Computed values

| Crystal | Symmetry | Theory | Result |
|---|---|---|---|
| WSi2C3 | P3m1 | TM | D(E) averaged from about 0.2 eV below to about 0.2 eV above E_F 0.277 states/eV per atom |
| CoPdSi | F-43m | hybrid DFT (HSE06) | theoretical band gap E_g 0.00 eV |